Calculated properties

formula; symmetry; case; functional; remark; result
Cu8Se; I4/mmm; -; optPBE-vdW; -; electronic density of states near the Fermi level (within about 0.2 eV) 0.312 states/eV per atom
tetragonal Mg₄SnSb; P4/mmm; (101)-oriented surface, 15.7 Å thick film; LDA; -; electronic density of states near the Fermi level (within about 0.2 eV) 0.439 states/eV per atom
rhombohedral MgSc₂Hf; R3̄m; (101̄0)-oriented surface, 9.2 Å thick film; optPBE-vdW; -; electronic density of states near the Fermi level (within about 0.2 eV) 1.427 states/eV per atom
inverse Heusler Mn₂CoGe; F4̄3m; (110)-oriented surface, 8.0 Å thick film; vdW-DF-cx; doubtful; "electronic density of states near the Fermi level (within about 0.2 eV) 0.866 states/eV per atom; maximum atom-resolved spin moment 3.127 Bohr magnetons"
ZnSn4; Ccce; (110) surface, 11.3 Å film; WC; -; electronic density of states near the Fermi level (within about 0.2 eV) 0.386 states/eV per atom
tetragonal WPt₅Cu₄; P4/mmm; (110)-oriented surface, 5.9 Å thick film; HISS; -; electronic density of states near the Fermi level (within about 0.2 eV) 0.395 states/eV per atom
tetragonal ordered Mg₀.₅Zn₀.₅Sc; P4/mmm; -; PBEsol; -; "electronic density of states near the Fermi level (within about 0.2 eV) 1.013 states/eV per atom; G_Hill 32.33 GPa; polycrystalline Young's modulus (Hill) 82.40 GPa; second-order elastic constant C11 96.32 GPa; second-order elastic constant C12 39.61 GPa; second-order elastic constant C13 53.85 GPa"
Fe₂Co₃Ni₂; -; film, in (100) orientation,, thickness t ≈ 8 Å (ordered-cell indices), Cu substitution at the outermost Fe sites; r2SCAN; -; "electronic density of states near the Fermi level (within about 0.2 eV) 0.811 states/eV per atom; spin polarization P close to the Fermi level -68.03 %; maximum atom-resolved spin moment 2.969 Bohr magnetons"
rhombohedral Sc₄AgZn₂Al; R3̄m; (101̄0)-oriented surface, 4.1 Å thick film; r2SCAN; -; electronic density of states near the Fermi level (within about 0.2 eV) 1.126 states/eV per atom
Pd3AuBi2Sb6; R-3; (0001) surface, 3.7 Å film; HSE06; -; electronic density of states near the Fermi level (within about 0.2 eV) 0.291 states/eV per atom
tetragonal Ir₅CoAl₄; P4/mmm; (110)-oriented surface, 6.3 Å thick film; PBEsol; -; "electronic density of states near the Fermi level (within about 0.2 eV) 0.771 states/eV per atom; spin polarization P close to the Fermi level -19.35 %; maximum atom-resolved spin moment 2.003 Bohr magnetons"
tetragonal Hf₃Al₂; P4₂/mnm; (100)-oriented surface, 3.7 Å thick film; r2SCAN; -; electronic density of states near the Fermi level (within about 0.2 eV) 1.149 states/eV per atom
Y2RhAl4Ge2; I4/mmm; (001) surface, 9.8 Å film; HSE06; -; electronic density of states near the Fermi level (within about 0.2 eV) 0.539 states/eV per atom
rhombohedral PtNi₂Si₄; R3̄m; -; SCAN+rVV10; -; electronic density of states near the Fermi level (within about 0.2 eV) 0.255 states/eV per atom
tetragonal Y₃Pt₂Ni; P4/mmm; (101)-oriented surface, 13.0 Å thick film; HSE06; -; electronic density of states near the Fermi level (within about 0.2 eV) 0.514 states/eV per atom
tetragonal ScMo₂Al₄; I4/mmm; -; HSE06; -; electronic density of states near the Fermi level (within about 0.2 eV) 0.339 states/eV per atom
orthorhombic Zr₆FeCo₅; Cmmm; (010)-oriented surface, 13.3 Å thick film; HSE06; -; "electronic density of states near the Fermi level (within about 0.2 eV) 0.467 states/eV per atom; spin polarization P close to the Fermi level 2.24 %; maximum atom-resolved spin moment 2.241 Bohr magnetons"
HfCu2; I4/mmm; (110) surface, 9.2 Å film; PBEsol; -; electronic density of states near the Fermi level (within about 0.2 eV) 0.462 states/eV per atom
monoclinic Ca₂C₂At; C2/c; (010)-oriented surface, 4.2 Å thick film; PBEsol; doubtful; electronic density of states near the Fermi level (within about 0.2 eV) 0.578 states/eV per atom
hexagonal Nb₂CuZn₃; P6₃/mmc; (101̄0)-oriented surface, 8.7 Å thick film; PBEsol; -; electronic density of states near the Fermi level (within about 0.2 eV) 0.622 states/eV per atom
tetragonal SrMg₂InGe; I4mm; (100)-oriented surface, 4.5 Å thick film; PBEsol; -; electronic density of states near the Fermi level (within about 0.2 eV) 0.548 states/eV per atom
HfAg3; P4/nmm; -; r2SCAN+rVV10+SOC; -; electronic density of states near the Fermi level (within about 0.2 eV) 0.339 states/eV per atom
LaCu2P2; P-3m1; (10-11) surface, 12.1 Å film; LDA; -; electronic density of states near the Fermi level (within about 0.2 eV) 0.655 states/eV per atom
V6Mo; R-3; (11-20) surface, 16.7 Å film; HSE06; -; electronic density of states near the Fermi level (within about 0.2 eV) 0.979 states/eV per atom